Compound & Symmetry & System & Method & Remark & Result \\
\hline
B7N5Sb2 & I-4m2, No. 119 & - & revTPSS & - & density of electronic states g(E) within roughly 0.4 eV on either side of the Fermi level 0.170 states/eV per atom \\
Ta10NiIr & P-1 & - & hybrid DFT (HSE06) & - & density of electronic states g(E) within roughly 0.4 eV on either side of the Fermi level 0.585 states/eV per atom \\
YZrSb & P4/nmm & - & GAM & - & density of electronic states g(E) within roughly 0.4 eV on either side of the Fermi level 0.842 states/eV per atom \\
Nb2PtAl3 & P63/mmc & - & r2SCAN+rVV10 & - & density of electronic states g(E) within roughly 0.4 eV on either side of the Fermi level 0.389 states/eV per atom \\
Ba2Mn4Pb3Ge & Amm2 & - & DFT (r2SCAN) & not the ground state & density of electronic states g(E) within roughly 0.4 eV on either side of the Fermi level 0.354 states/eV per atom; degree of spin polarisation around EF 10.09 %; frequency of the highest optical mode at Γ in the computed cell 209.0 cm^-1; max. atomic spin moment ms 4.185 μB \\
In2AsP & P4/mmm & - & r2SCAN+D4 & - & density of electronic states g(E) within roughly 0.4 eV on either side of the Fermi level 0.482 states/eV per atom; energy of mixing ΔE_mix (reference states: InP and InAs, both in space group Fm-3m) 11.52 meV atom⁻¹ \\
Hf3FeCo2Pt6 & C2/m, No. 12 & - & DFT (r2SCAN) & - & density of electronic states g(E) within roughly 0.4 eV on either side of the Fermi level 0.459 states/eV per atom; degree of spin polarisation around EF -56.89 %; frequency of the highest optical mode at Γ in the computed cell 216.5 cm^-1; max. atomic spin moment ms 2.678 μB; energy of mixing ΔE_mix (reference states: HfCoPt2 and HfFePt2, both in space group P4/mmm) 8.898 meV atom⁻¹ \\
Ga & P-1, No. 2 & - & hybrid DFT (HSE06) & - & density of electronic states g(E) within roughly 0.4 eV on either side of the Fermi level 0.316 states/eV per atom \\
HfTi5Mo2Ga4 & C2/m, No. 12 & - & DFT (PBEsol) & - & density of electronic states g(E) within roughly 0.4 eV on either side of the Fermi level 0.587 states/eV per atom; Hill shear modulus 63.25 GPa; VRH Young's modulus 166.0 GPa; frequency of the highest optical mode at Γ in the computed cell 303.5 cm^-1; energy of mixing ΔE_mix (reference states: Ti3MoGa2 and Hf3MoGa2, both in space group Cmmm) 31.29 meV atom⁻¹; Poisson's ratio (Voigt–Reuss–Hill average) 0.312 \\
SiSe2 & Pa-3, No. 205 & - & r2SCAN+D3(BJ) & - & density of electronic states g(E) within roughly 0.4 eV on either side of the Fermi level 0.334 states/eV per atom; E − E(I-42d) 487.4 meV atom⁻¹ \\
AlB2-type MnB2 & - & [0001], [11-20] shear strain component = +1.12% & DFT (r2SCAN) & - & density of electronic states g(E) within roughly 0.4 eV on either side of the Fermi level 0.144 states/eV per atom; frequency of the highest optical mode at Γ in the computed cell 904.6 cm^-1; strain energy 0.391 meV atom⁻¹; stress in shear 1.412 GPa \\
Hf4IrAu & P4/mmm, No. 123 & - & BLYP & - & density of electronic states g(E) within roughly 0.4 eV on either side of the Fermi level 0.591 states/eV per atom \\
ZrGaAl2 & Fmmm, No. 69 & - & DFT (PBEsol) & - & density of electronic states g(E) within roughly 0.4 eV on either side of the Fermi level 0.336 states/eV per atom; frequency of the highest optical mode at Γ in the computed cell 331.5 cm^-1 \\
La2Rh4NiPtB2 & I4/mmm, No. 139 & - & r2SCAN-L & - & density of electronic states g(E) within roughly 0.4 eV on either side of the Fermi level 0.237 states/eV per atom; energy of mixing ΔE_mix (reference states: LaRh2PtB and LaRh2NiB, both in space group P4/mmm) -1.661 meV atom⁻¹ \\
VIr3Al2 & P4/mmm & - & hybrid DFT (HSE06) & - & density of electronic states g(E) within roughly 0.4 eV on either side of the Fermi level 0.321 states/eV per atom; frequency of the highest optical mode at Γ in the computed cell 410.3 cm^-1 \\
Sr2Zn4AlInSi2 & C2, No. 5 & - & rev-vdW-DF2 & - & density of electronic states g(E) within roughly 0.4 eV on either side of the Fermi level 0.235 states/eV per atom \\